Computed values

compound & case & theory & remark & result \\
\hline
the sublimation 1/2 Ga2(CH2SiMe3)4(OSiMe3)2(s) → GaC11H31OSi3(g) (CH2SiMe3 has SMILES C[Si](C)(C)[CH2-]) & molecular crystal, space group P-1, 2 formula units per primitive cell, hypothetical packing copied from the In analogue & r2SCAN-D4//rev-vdW-DF2 & the same calculation in rev-vdW-DF2 missed its lab check on differences between like compounds & vibrationless sublimation energy Δ$_{sub}$E at 0 K 155.6 kJ mol⁻¹; enthalpy of sublimation at 298 K, estimated as the static sublimation energy minus 2RT 150.7 kJ mol⁻¹ \\
solid Ru(C9H15N2Si)2(cod) (C9H15N2Si has SMILES Cc1cc[n-]c(=N[Si](C)(C)C)c1) & molecular crystal, space group C2/c, 4 formula units per primitive cell & rev-vdW-DF2 & this method missed its lab check on differences between like compounds; this functional's sublimation energies depend on the pseudopotentials & vibrationless sublimation energy Δ$_{sub}$E at 0 K 166.6 kJ mol⁻¹; enthalpy of sublimation at 298 K, estimated as the static sublimation energy minus 2RT 161.7 kJ mol⁻¹; energy cost of breaking up the lattice into free molecules without geometry relaxation 174.1 kJ mol⁻¹; ΔE$_{relax}$ (isolated molecule, crystal geometry → optimized geometry) -7.5 kJ mol⁻¹ \\
solid Sr(C11H14F6NO3)2 (C11H14F6NO3 has SMILES CCOCCOCCN=C(C=C([O-])C(F)(F)F)C(F)(F)F) & molecular crystal, P21 symmetry, 4 formula units per primitive cell, putative structure isotypic with the Ba analogue & PBE0-D4//rev-vdW-DF2 & the same calculation in rev-vdW-DF2 missed its lab check on differences between like compounds & vibrationless sublimation energy Δ$_{sub}$E at 0 K 134.3 kJ mol⁻¹; enthalpy of sublimation at 298 K, estimated as the static sublimation energy minus 2RT 129.3 kJ mol⁻¹; D4 contribution to ΔE$_{sub}$ (static) 154.1 kJ mol⁻¹ \\
sublimation 1/2 Ti2(iPr-amd)2Cl6(s) → TiC8Cl3H17N2(g) & P21/c molecular crystal with 2 formula units in the primitive unit cell & r2SCAN-D4//rev-vdW-DF2 & the same calculation in rev-vdW-DF2 missed its lab check on differences between like compounds & vibrationless sublimation energy Δ$_{sub}$E at 0 K 107.8 kJ mol⁻¹; enthalpy change on sublimation at 298 K 103.7 kJ mol⁻¹ \\
solid Cd(tmeda)(C8H4F3O2S)2 (C8H4F3O2S has SMILES O=C(C=C([O-])C(F)(F)F)c1cccs1) & P21/c molecular crystal with 4 formula units in the primitive unit cell & r2SCAN-D4//rev-vdW-DF2 & the same calculation in rev-vdW-DF2 missed its lab check on differences between like compounds & vibrationless sublimation energy Δ$_{sub}$E at 0 K 177.1 kJ mol⁻¹; enthalpy of sublimation at 298 K, estimated as the static sublimation energy minus 2RT 172.2 kJ mol⁻¹; D4 contribution to ΔE$_{sub}$ (static) 107.3 kJ mol⁻¹ \\
solid Fe(C10H14N)2 (C10H14N has SMILES c1cc[c-](CN2CCCC2)c1) & molecular crystal, space group Pbcn, 4 formula units per primitive cell & r2SCAN+rVV10//rev-vdW-DF2 & the same calculation in rev-vdW-DF2 missed its lab check on differences between like compounds & vibrationless sublimation energy Δ$_{sub}$E at 0 K 161.3 kJ mol⁻¹; enthalpy of sublimation at 298 K, estimated as the static sublimation energy minus 2RT 156.3 kJ mol⁻¹ \\
solid C8H24B2N2 (SMILES CC(C)(C)[NH+]1[BH2-][NH+](C(C)(C)C)[BH2-]1) & molecular crystal, space group Pbca, 4 formula units per primitive cell & r2SCAN+rVV10//rev-vdW-DF2 & the same calculation in rev-vdW-DF2 missed its lab check on differences between like compounds & vibrationless sublimation energy Δ$_{sub}$E at 0 K 97.3 kJ mol⁻¹; enthalpy change on sublimation at 298 K 93.2 kJ mol⁻¹ \\
solid Lu(diglyme)(hfac)3 & molecular crystal, space group Pna21, 4 formula units per primitive cell, hypothetical packing copied from the Tb analogue & r2SCAN+rVV10//rev-vdW-DF2 & the same calculation in rev-vdW-DF2 missed its lab check on differences between like compounds & vibrationless sublimation energy Δ$_{sub}$E at 0 K 170.3 kJ mol⁻¹; enthalpy of sublimation at 298 K, estimated as the static sublimation energy minus 2RT 165.3 kJ mol⁻¹ \\
solid Gd(C9H15O2)3(phen) (C9H15O2 has SMILES CC(C)C(=O)C=C([O-])C(C)C) & molecular crystal, space group P21/c, 4 formula units per primitive cell, hypothetical packing copied from the Dy analogue & r2SCAN-D4//rev-vdW-DF2 & the same calculation in rev-vdW-DF2 missed its lab check on differences between like compounds & vibrationless sublimation energy Δ$_{sub}$E at 0 K 179.0 kJ mol⁻¹; enthalpy of sublimation at 298 K, estimated as the static sublimation energy minus 2RT 174.1 kJ mol⁻¹; D4 contribution to ΔE$_{sub}$ (static) 129.7 kJ mol⁻¹ \\
solid C10H30O11Si8 (SMILES C[Si]1(C)O[Si]2(C)O[Si]3(C)O[Si](C)(C)O[Si]4(C)O[Si](C)(O2)O[Si](C)(O1)O[Si](C)(O3)O4) & molecular crystal, space group Pnna, 8 formula units per primitive cell & r2SCAN-D4//rev-vdW-DF2 & the same calculation in rev-vdW-DF2 missed its lab check on differences between like compounds & vibrationless sublimation energy Δ$_{sub}$E at 0 K 145.0 kJ mol⁻¹; enthalpy of sublimation at 298 K, estimated as the static sublimation energy minus 2RT 140.1 kJ mol⁻¹; D4 contribution to ΔE$_{sub}$ (static) 104.0 kJ mol⁻¹ \\
solid CuTi2(OiPr)9Cl & P-1 molecular crystal with 2 formula units in the primitive unit cell & PBE0-D4//rev-vdW-DF2 & the same calculation in rev-vdW-DF2 missed its lab check on differences between like compounds & vibrationless sublimation energy Δ$_{sub}$E at 0 K 139.8 kJ mol⁻¹; enthalpy of sublimation at 298 K, estimated as the static sublimation energy minus 2RT 134.9 kJ mol⁻¹; D4 contribution to ΔE$_{sub}$ (static) 160.3 kJ mol⁻¹ \\
solid Ir(C10H16)(C5Me5) (C10H16 has SMILES CC1=C(C)C(C)C(C)=C1C) & molecular crystal, space group Pbca, 8 formula units per primitive cell, hypothetical packing copied from the Rh analogue & r2SCAN-D4//rev-vdW-DF2 & the same calculation in rev-vdW-DF2 missed its lab check on differences between like compounds & vibrationless sublimation energy Δ$_{sub}$E at 0 K 94.9 kJ mol⁻¹; enthalpy of sublimation at 298 K, estimated as the static sublimation energy minus 2RT 89.9 kJ mol⁻¹; D4 contribution to ΔE$_{sub}$ (static) 69.7 kJ mol⁻¹ \\
solid Ni(thd)2(phen) & molecular crystal, P-1, Z = 2 (primitive cell), ordered model of the disordered structure & r2SCAN-D4//rev-vdW-DF2 & the same calculation in rev-vdW-DF2 missed its lab check on differences between like compounds & vibrationless sublimation energy Δ$_{sub}$E at 0 K 169.3 kJ mol⁻¹; enthalpy of sublimation at 298 K, estimated as the static sublimation energy minus 2RT 164.4 kJ mol⁻¹; D4 contribution to ΔE$_{sub}$ (static) 120.4 kJ mol⁻¹ \\
solid Fe(C5H3BrI)(C5H5) (C5H3BrI has SMILES Brc1c[cH-]cc1I) & molecular lattice, space group P212121, primitive-cell Z = 4 & r2SCAN-D4//rev-vdW-DF2 & the same calculation in rev-vdW-DF2 missed its lab check on differences between like compounds & vibrationless sublimation energy Δ$_{sub}$E at 0 K 87.3 kJ mol⁻¹; enthalpy change on sublimation at 298 K 83.0 kJ mol⁻¹; D4 contribution to ΔE$_{sub}$ (static) 55.3 kJ mol⁻¹ \\
solid Os(C18H30)(cod) (C18H30 has SMILES CCc1c(CC)c(CC)c(CC)c(CC)c1CC) & hypothetical molecular crystal isostructural with its ruthenium counterpart, space group P-1, 2 formula units per primitive cell & PBE0-D4//rev-vdW-DF2 & the same calculation in rev-vdW-DF2 missed its lab check on differences between like compounds & vibrationless sublimation energy Δ$_{sub}$E at 0 K 122.7 kJ mol⁻¹; enthalpy of sublimation at 298 K, estimated as the static sublimation energy minus 2RT 117.8 kJ mol⁻¹; D4 contribution to ΔE$_{sub}$ (static) 147.7 kJ mol⁻¹ \\
solid Cr(CH2tBu)4 (CH2tBu has SMILES CC(C)(C)[CH2-]) & molecular crystal, space group Pbca, 8 formula units per primitive cell, an ordered model of a disordered crystal & r2SCAN-D4//rev-vdW-DF2 & the same calculation in rev-vdW-DF2 missed its lab check on differences between like compounds & vibrationless sublimation energy Δ$_{sub}$E at 0 K 95.1 kJ mol⁻¹; enthalpy of sublimation at 298 K, estimated as the static sublimation energy minus 2RT 90.1 kJ mol⁻¹; D4 contribution to ΔE$_{sub}$ (static) 74.3 kJ mol⁻¹ \\
solid Os(cod)(C7H5F3) (C7H5F3 has SMILES FC(F)(F)c1ccccc1) & molecular crystal, P212121 symmetry, 4 formula units per primitive cell, putative structure isotypic with the Ru analogue & r2SCAN-D4//rev-vdW-DF2 & the same calculation in rev-vdW-DF2 missed its lab check on differences between like compounds & vibrationless sublimation energy Δ$_{sub}$E at 0 K 101.4 kJ mol⁻¹; enthalpy of sublimation at 298 K, estimated as the static sublimation energy minus 2RT 96.4 kJ mol⁻¹; D4 contribution to ΔE$_{sub}$ (static) 65.6 kJ mol⁻¹ \\
sublimation In2(hmds)4Cl2(s) → In2(hmds)4Cl2(g) & P-1 molecular crystal with 2 formula units in the primitive unit cell & rev-vdW-DF2 & this method missed its lab check on differences between like compounds; this functional's sublimation energies depend on the pseudopotentials & vibrationless sublimation energy Δ$_{sub}$E at 0 K 187.4 kJ mol⁻¹; enthalpy of sublimation at 298 K, estimated as the static sublimation energy minus 2RT 182.4 kJ mol⁻¹; energy cost of breaking up the lattice into free molecules without geometry relaxation 205.5 kJ mol⁻¹; ΔE$_{relax}$ (isolated molecule, crystal geometry → optimized geometry) -18.1 kJ mol⁻¹ \\